Calculated properties

1. Cu2MgSnTe4 (space group I-42m): AMSET without the carriers' screening of phonons (r2SCAN's bands fitted to HSE06's, with spin-orbit coupling) Seebeck coefficient with 10¹⁹ electrons per cm³ at 600 K by AMSET -300 μV/K, rate at which polar phonons scatter electrons in the pure crystal at 600 K 27.1 per ps, share of polar phonons in the pure crystal's scattering of electrons at 600 K 83 %, conductivity with 10¹⁹ electrons per cm³ at 600 K by AMSET 175 S/cm
2. lanthanum rhodium selenide (La₃RhSe₂) (space group I4/mmm): r2SCAN volume 28.2 Å³ per atom
3. Co-Zr-Al compound Co₂ZrAl (space group Fm-3m): r2SCAN share of the positive part of the expansion at 300 K that modes with a negative Grüneisen parameter cancel, by r2SCAN 0.00 %, mean linear thermal expansion at 300 K in the full quasi-harmonic approximation by r2SCAN 8.9 10⁻⁶/K
4. yttrium scandium selenide (YScSe₃) (space group Cmcm): r2SCAN calculated least direct gap 0.99 eV
5. NiAs-type titanium monoantimonide: r2SCAN (remark: the magnetic order is undecided) largest atomic moment 0.31 μB, magnetisation 0.00 T, size of the spin polarisation at Fermi level 0.00 %, lead of parallel spins over the best other order -2 meV per magnetic atom
6. scandium gallium antimonide (Sc₅Ga₂Sb) (space group Cmcm): r2SCAN+rVV10 volume 21.4 Å³ per atom
7. scandium hafnium nitride (Sc₂Hf₂N₃) (space group C2/m): r2SCAN formation energy -1.80 eV per atom
8. manganese tungstate (MnWO₄) (space group P2/c): r2SCAN+rVV10 density 7.44 g/cm³, energy above competing phases -101 meV/atom, cohesive energy 6.22 eV/atom; vs observed: density 7.1 g/cm³ (huebnerite)
9. zinc germanate (Zn₂GeO₄) (space group R-3): r2SCAN calculated Kane energy of the transition across the least direct gap 0.00 eV
10. L13 CuPt₃: r2SCAN spin polarisation of the current, negative for the minority spin 0.00 %, lowest plasma frequency of any direction 6.82 eV, highest plasma frequency of any direction 8.10 eV, resistivity times mean free path 6.1 10⁻¹⁶ Ω m², resistivity times mean free path, along the best axis 5.2 10⁻¹⁶ Ω m², resistivity times mean free path, along the worst axis 7.4 10⁻¹⁶ Ω m²
11. cerium osmium boride (CeOs₄B₄) (space group P4₂/n): r2SCAN volume 12.7 Å³ per atom
12. Sr₃SbBO₃ (space group P6₃/mmc), temperature: 300, mass of: Sb, mass: 35.6: Boltzmann equation in r2SCAN+rVV10, with Sb's mass set to 35.6 mean lattice thermal conductivity at 300 K by the Boltzmann equation in r2SCAN, with one element's mass changed 3.60 W/(m K), lattice thermal conductivity in its best direction at 300 K by the Boltzmann equation in r2SCAN, with one element's mass changed 3.74 W/(m K), lattice thermal conductivity in its worst direction at 300 K by the Boltzmann equation in r2SCAN, with one element's mass changed 3.33 W/(m K), ratio of the best direction's lattice thermal conductivity to the worst's at 300 K by the Boltzmann equation in r2SCAN, with one element's mass changed 1.13, mean lattice thermal conductivity with one isotope of each element at 300 K by the Boltzmann equation in r2SCAN, with one element's mass changed 3.65 W/(m K), mean width of the phonons, as a share of their frequency, at 300 K by the Boltzmann equation in r2SCAN, with one element's mass changed 2.01 %
13. Ag2InGaS4 (space group I-4): HSE06 calculated band gap 1.83 eV
14. NiAs2O6 (space group P-31m): HSE06 (remark: without scattering by spins) lattice thermal conductivity along a at 300 K by the Boltzmann equation in HSE06 25.31 W/(m K), lattice thermal conductivity along b at 300 K by the Boltzmann equation in HSE06 25.31 W/(m K), lattice thermal conductivity along c at 300 K by the Boltzmann equation in HSE06 13.17 W/(m K), mean lattice thermal conductivity with one isotope of each element at 300 K by the Boltzmann equation in HSE06 21.44 W/(m K), lattice thermal conductivity in its best direction at 300 K by the Boltzmann equation in HSE06 25.31 W/(m K)
15. Sn₂Cd₂Sb₃P (space group C2): Boltzmann equation in the hybrid HSE06 (remark: k-mesh untested) ratio of the best direction's lattice thermal conductivity to the worst's at 300 K by the Boltzmann equation in HSE06 1.09, lattice thermal conductivity in its worst direction at 300 K by the Boltzmann equation in HSE06 4.65 W/(m K), mean lattice thermal conductivity in HSE06 at 300 K 4.9 W/(m K)
16. gadolinium yttrium vanadium oxide (GdY₃V₄O₁₆) (space group C222), (011) facet: r2SCAN+U ionization energy 7.55 eV
17. orthorhombic triiron boride: r2SCAN density 7.47 g/cm³, energy above competing phases 21 meV/atom, cohesive energy 5.20 eV/atom; vs observed: Fe3B (phase not stated): density 7.383 g/cm³ (X-ray)
18. SrErCd4 (space group P6/mmm), wavelength: 633, thickness: 10: r2SCAN least plasma energy over polarisations 3.58 eV, ratio of the second-greatest to the greatest of the three principal plasma energies 1, reflectance at 633 nm 56 %, plasmonic quality −ε1/ε2 at 633 nm 0.36, lightness L* 75, redness a* 3
19. hexagonal Pd₂Ge(11-21) surface: r2SCAN surface energy 1.27 J/m²
20. BaAu2SnS4 (space group C2221): r2SCAN+rVV10 shear modulus 15 GPa, Young's modulus 41 GPa
21. potassium tantalum oxide (K₃Ta₇O₁₉) (space group P6₃/m): r2SCAN+rVV10 formation energy -2.82 eV per atom
22. LaYO₄ (space group Cm): HSE06 formation energy -3.00 eV per atom
23. Fe10OF19 (space group Amm2): r2SCAN+U magnetic moment 0.03 μB per atom
24. Y-Ni-Bi compound Y₅Ni₂Bi (space group I4/mcm): r2SCAN density 6.39 g/cm³, energy above competing phases 24 meV/atom, cohesive energy 4.50 eV/atom, states at Fermi level 0.85 per eV per atom